Calculated properties

r2SCAN+U run on Cs3MnO3 (space group P-1), (001) surface, ending in O over Cs (remark: The ionisation energy lies outside the usual range, so it may be wrong) finished: direction-averaged surface stress (tensile positive) = 0.4 N/m
r2SCAN+rVV10 run on Ge5Te4Se (space group I4/mmm), (107) surface, ending in half a plane of Ge over Te and Ge finished: direction-averaged surface stress (tensile positive) = 0.6 N/m
DFT (r2SCAN) run on Ba3Sn2 (space group P43212), (105) surface, ending in BaSn over Ba2Sn finished: direction-averaged surface stress (tensile positive) = 0.3 N/m
r2SCAN+rVV10 run on Hg₂SnS₂Br₂ (space group P2₁/c), (100) slab, top layer Br, then SnS finished: direction-averaged surface stress (tensile positive) = 0.2 N/m
r2SCAN+rVV10 run on BiInS₂ (space group C2/m), (001) slab, top layer half a layer of In, then S finished: direction-averaged surface stress (tensile positive) = -0.7 N/m
DFT (r2SCAN) run on LaScGa₂Al₂ (space group P3̄m1), (101̄1) slab, top layer half a layer of Sc, then Ga finished: direction-averaged surface stress (tensile positive) = 0.8 N/m
DFT (r2SCAN) run on Pd5TlAs (space group P4/mmm), (101) surface, ending in half a plane of Pd over Pd and Pd finished: direction-averaged surface stress (tensile positive) = 0.5 N/m
DFT (r2SCAN) run on Mo3CoB3 (space group Cmcm), (130) surface, ending in 2 B over Mo2B finished: direction-averaged surface stress (tensile positive) = 3.8 N/m
DFT (r2SCAN) run on YAg₂Zn₃ (space group P6/mmm), (0001) slab, top layer half a layer of Zn, then YAg₂ finished: direction-averaged surface stress (tensile positive) = 0.4 N/m
DFT (r2SCAN) run on Co₃Sn₂ (space group Pnma), (001) slab, top layer Sn, then 3 Co finished: direction-averaged surface stress (tensile positive) = 0.4 N/m
DFT (r2SCAN) run on Sr2GeN2 (space group P42/mbc), (100) surface, ending in Ge over N finished: direction-averaged surface stress (tensile positive) = 1.7 N/m
DFT (r2SCAN) run on La2Ni4GaSb3 (space group P-4m2), (112) surface, ending in NiSb over La2Ni2GaSb finished: direction-averaged surface stress (tensile positive) = 0.1 N/m
DFT (r2SCAN) run on MnP-type RuAs, (101) slab, top layer As, then As and 2 Ru finished: direction-averaged surface stress (tensile positive) = 3.4 N/m
r2SCAN+U run on calcite-type VBO3 (space group R-3c), (10-14) surface, ending in O over VBO finished: direction-averaged surface stress (tensile positive) = 1.4 N/m
DFT (r2SCAN) run on Fe₇SnN₂ (space group P4/mmm), (101) slab, top layer half a layer of FeSn, then Fe₂N finished: direction-averaged surface stress (tensile positive) = 1.1 N/m
DFT (r2SCAN) run on Sr₃Cu₂Fe₂O₅Se₂ (space group I4/mmm), (001) slab, top layer half a layer of Cu, then Se finished: direction-averaged surface stress (tensile positive) = -0.8 N/m